Simulation summary

| Compound | Space group | Case | Method | Remark | Result |
|---|---|---|---|---|---|
| TaRu5Si4 | P4/mmm | - | DFT-PBEsol | doubtful | lowest optical phonon at the zone centre (negative if imaginary) 40.93 cm⁻¹ |
| orthorhombic Ag₂S₂SnTe₂Zn | Fmm2 | - | PET-OMAD-S (machine-learned potential) | - | lowest optical phonon at the zone centre (negative if imaginary) 37.56 cm⁻¹ |
| orthorhombic ordered Cd₀.₈Mg₀.₂Se₀.₈Te₀.₂ | Imm2 | - | PET-OMat-S (machine-learned potential) | - | bulk modulus 42 GPa |
| monoclinic ordered SrSn₂Te₀.₅S₂.₅ | C2 | - | DFT-PBEsol | doubtful | long-wavelength refractive index (mean over directions) 4.148 |
| orthorhombic ClGeH₃ | Cmc2₁ | at 1.5 GPa | r2SCAN+D3(BJ) | - | volume 14.0 Å³/atom |
| tetragonal Mg₂Se₄Si | I4̄2m | - | DFT-HSE06 | - | elastic constant C33 37.34 GPa; elastic constant C44 20.96 GPa; Poisson's ratio (Hill average) 0.311; longitudinal speed of sound in a polycrystal 3.807 km/s; transverse speed of sound in a polycrystal 1.996 km/s; elastic Debye temperature 221.0 K |
| PbMg4TeS2Se2 | Cm | - | DFT-PBEsol | - | density 4.905 g/cm³; mean distance to the nearest neighbour 2.632 Å; lattice constant a 12.89 Å; lattice constant b 3.913 Å; lattice constant c 9.994 Å; β of the conventional cell 118.5 ° |
| rhombohedral intermetallic Ag₅Sn | R32 | - | MVS | - | density of states within about 0.2 eV of the Fermi level 0.279 states/eV per atom |
| monoclinic TiW₂NbC₂ (titanium tungsten niobium carbide) | Pm | - | MACE-MPA-0 (machine-learned potential) | - | shear modulus (Hill average) 98.60 GPa; Young's modulus (Hill average) 264.4 GPa; Poisson's ratio (Hill average) 0.341; longitudinal speed of sound in a polycrystal 5.967 km/s; transverse speed of sound in a polycrystal 2.933 km/s; elastic Debye temperature 418.6 K |
| tetragonal AgCd₂InS₄ (silver cadmium indium sulfide) | I4̄2m | at 3 GPa | DFT-PBEsol | - | volume 23.2 Å³/atom |
| tetragonal intermetallic ZnZr₂Ti | P4/mmm | - | DFT-r2SCAN | - | formation energy -0.12 eV/atom |
| orthorhombic NbZr₂TiN₄ (niobium zirconium titanium nitride) | Pmm2 | using the HfZr₂TiN₄ cell parameters | vdW-DF2 | - | computed band gap 0.00 eV |